Simulation summary

Compound	Symmetry	System	Theory	Remark	m$_h$* (harmonic average over directions) [m_0]
GeSi2C3	P63mc	-2.4% biaxial strain in the (11-20) plane, other dimensions held	GLLB-SC	-	0.605
Ge1 O4 Ti1	P312	under biaxial strain of -1% in the (0001) plane	AM05	doubtful	2.453
rhombohedral YOF	-	(0001) in-plane biaxial strain of +2.4%, no out-of-plane cell relaxation	DFT (PBE)	-	2.598
Sc2CaHfO6	R-3	at 3 GPa	rSCAN	-	3.057
Rb2SnPbI6	P4/mmm	-	DFT (PBE)	-	0.066
LiCu7O4	P2/m	-	WC	-	0.508
Ge3 N8 Sn3	C2	+0.5% [100] uniaxial strain	DFT (PBE)	doubtful	1.549
SnGeSi2O8	P3	-	r2SCAN+D3(BJ)	doubtful	2.594
Al4 As1 Sb3	Cm	-	DFT (PBEsol)	-	0.186
As1 Ga1 In4 P4	Cm	(001) in-plane biaxial strain of +2%, no out-of-plane cell relaxation	DFT (PBE)	doubtful: the gap is so narrow that the bands may be inverted	0.073
B1 In1 N2	P3m1	-	DFT (r2SCAN)	-	0.445
theta-Al$_2$O$_3$	-	+4.5% shear deformation between [010] and [100]	DFT (r2SCAN)	-	3.810